Task: estimate the HSE06 hybrid DFT result for Cl_C in 4H-silicon carbide [P6_3mc, No. 186] (at a hexagonal (h) C lattice site, total spin moment 1 μB in the 0 charge state and 0 μB in the -1 charge state).
Answer: mass-weighted displacement ΔQ between the charge states (0/-1) 1.02 amu^½ Å and largest displacement of an atom between the charge states (0/-1) 0.13 Å

Task: estimate the DD-r2SCAN result for Au_i in α-quartz silica [P3_221, No. 154] (total magnetization (μB): 1 for q = 0, 0 for q = -1, metastable minimum for q = -1) (remark: one charge is never the lowest (negative U)).
Answer: mass-weighted displacement ΔQ between the charge states (0/-1) 3.36 amu^½ Å and largest displacement of an atom between the charge states (0/-1) 0.26 Å